First-principles data

crystal	symmetry	case	method	remark	electron effective mass [m_e]
portlandite CaH2O2	-	-	rev-vdW-DF2	-	0.49
ZrHfO4	I-4m2	-	r2SCAN+rVV10	-	0.67
SnS2 (tin disulfide)	-	sheet	revPBE+D3(BJ)	-	0.36
ordered Mg0.25Zn0.75O	Pmm2, orthorhombic	-1.5% (001) biaxial strain	SCAN	-	0.24
Ba3Ti2SnO9	Amm2, orthorhombic	-	DFT-PBE	-	2.55
SrPbHfTiO6	Pmm2	-2.4% uniaxial strain along [100]	DFT-PBE	doubtful	0.86
KLi6BiO6	R-3m, rhombohedral	+1% strain applied along the [1-100] axis	DFT-PBE	-	0.50
Ba2ZrTiO6	Fm-3m, cubic	-	DFT-PBEsol	-	0.59
NaLaZr2O6	Pmm2, orthorhombic	-	DFT-PBE	-	1.00
θ-Al2O3	C2/m	-	DFT-PBEsol	-	0.37
GaLuO3	Imm2, orthorhombic	-	DFT (r2SCAN)	-	0.34
Sc2Se3	Pnma	+2% biaxial strain in the (100) plane	DFT (r2SCAN)	-	0.66